First-principles data

| compound | space group | system | experiment | theory | remark | result |
|---|---|---|---|---|---|---|
| w-BAs | - | pressurized to 16 GPa | BAs (F-43m) at ambient pressure: smallest direct gap = 4.12 eV (298 K, ellipsometry) | HSE06 hybrid DFT | - | theoretical smallest direct gap 3.540 eV |
| Zr3S4Te2 | P3m1 | -3% biaxial strain in the (0001) plane, other dimensions held | - | rVV10 | without LO-TO splitting | highest zone-center phonon frequency 334 cm⁻¹ |
| InHCl | Immm | on the lattice of InHBr | - | HSE06 hybrid DFT | - | theoretical smallest direct gap 2.681 eV |
| HfNbC2 | P4/mmm | - | - | PET-OMAD-S (machine-learned potential) | without LO-TO splitting | highest zone-center phonon frequency 605 cm⁻¹ |
| YTiF6 | Fm-3m | - | - | r2SCAN meta-GGA | - | volume 17.7 Å³ per atom |
| HfZrTiTe$_{6}$ | P312 | - | - | OFR2 | - | density of states within about 0.2 eV of the Fermi level 0.352 states/eV per atom |
| CsYIn$_{2}$Cl$_{6}$ | R3 | - | - | MS1 | - | formation energy -1.73 eV per atom |
| VPdNi2Ge2 | P4mm | at 15 GPa | - | r2SCAN meta-GGA | - | change in volume -6.863 % |
| YOBr | R$\bar{3}$m | - | - | HSE06+D3 | - | theoretical band gap 4.93 eV |
| ordered Si$_{0.5}$Ge$_{0.25}$Sn$_{0.25}$ | R3m | +2.4% biaxial (0001) strain at constant perpendicular cell length | - | AM05 | - | density of states within about 0.2 eV of the Fermi level 0.033 states/eV per atom |
| TaGa$_{2}$Al$_{3}$ | P$\bar{4}$m2 | - | - | vdW-DF-cx | - | density of states within about 0.4 eV of the Fermi level 0.414 states/eV per atom |
| ordered GaTe$_{0.5}$Se$_{0.5}$ | P4mm | - | - | HSE06 hybrid DFT | - | elastic Debye temperature 233.9 K |
| MgGa$_{2}$SnN$_{4}$ | I$\bar{4}$2m | - | - | evGW0@r2SCAN | - | theoretical band gap 2.57 eV |
| CdCoSnSe4 | I-4 | - | - | r2SCAN0 | not the ground state | theoretical band gap 2.70 eV |
| ordered Mg$_{0.5}$Zn$_{0.5}$S | P$\bar{4}$m2 | biaxial ε$_{∥}$ = +1%, (001) plane | - | GGA-PBEsol | - | energy relative to the unstrained cell 0.716 meV/atom; mean in-plane stress, positive in tension 0.678 GPa |
| ScCo3C | Pm-3m | on the lattice of ScRh3C | - | GGA-PBEsol | - | net magnetic moment 0.50 μB per atom |